1. AlS<sub>2</sub> (R3m, #160): r²SCAN √⟨v_F²⟩ 5.07 10⁵ m/s, ω<sub>p</sub>,a 2.31 eV, unscreened plasma frequency along b 2.31 eV, c-axis plasma frequency 7.00 eV